First-principles data

When KNbS$_3$ (Amm2) is calculated with RPA@r2SCAN (remark: doubtful: it includes the strain energy of another functional's geometry), the formation energy per atom is -1.2 eV per atom.
When CuGaSe$_2$ (R-3m) is calculated with r2SCAN meta-GGA, the formation energy per atom is -0.3 eV per atom. In experiments on CuGaSe2 (I-42d), the formation enthalpy is -316.6 kJ/mol.
We ran PET-MAD-S 1.6 (machine-learned potential) on PbSnSSe (R-3m) ((0001) in-plane biaxial strain of -3%) and found that its energy relative to the unstrained structure is 9.989 meV per atom and its ⟨σ$_∥$⟩ (tension positive) is -1.974 GPa.
We ran r2SCAN+SOC on Ge$_{11}$C (P3m1) and found that its average DOS within approximately ±0.4 eV of the Fermi level is 0.085 states/eV per atom.
We ran WC on Ti$_2$NbV$_2$Fe (C2/m) and found that its average DOS within approximately ±0.4 eV of the Fermi level is 1.020 states/eV per atom.
When YSc$_2$Al$_6$ (P6/mmm) is calculated with MACE-MPA-0 (machine-learned potential), the lowest optical phonon frequency at Γ (imaginary shown as negative) is 144.9 cm-1.
When ordered LaSe$_{0.75}$S$_{0.25}$At (Cm) is calculated with rVV10, the cell volume per atom is 39 Å3/atom.
When In$_6$N$_5$P (P31m) is calculated with PET-MAD-S 1.6+D3(BJ) (machine-learned potential), the elastic stiffness c44 is 41.31 GPa, the Poisson's ratio (Voigt–Reuss–Hill average) is 0.328, the empirical Vickers hardness estimate is 7.296 GPa, the polycrystalline longitudinal sound velocity is 5.380 km/s, the polycrystalline transverse sound velocity is 2.721 km/s and the Debye temperature Θ$_D$ from the average sound velocity is 355.0 K.
We ran WC on CdSnO$_3$ (R3c) and found that its formation energy per atom is -1.4 eV per atom.
When RbCsZn2As2 (P-3m1) is calculated with GGA-PBEsol (remark: without LO-TO splitting), the highest Γ-point phonon frequency is 234 cm-1.
We ran r2SCAN meta-GGA on Ti$_3$TaIn$_2$ (P4/mmm) (at p = 7.5 GPa) and found that its lowest optical phonon frequency at Γ (imaginary shown as negative) is 104.5 cm-1.
We ran PET-OMAD-S (machine-learned potential) on Y$_2$SiSe (P4/mmm) and found that its elastic stiffness c44 is 31.78 GPa, its Poisson's ratio (Voigt–Reuss–Hill average) is 0.253, its polycrystalline longitudinal sound velocity is 5.105 km/s, its polycrystalline transverse sound velocity is 2.937 km/s and its Debye temperature Θ$_D$ from the average sound velocity is 338.7 K.